beta-NaN3
functional: BLYP+D3(BJ)
volume: 14.2 Å³/atom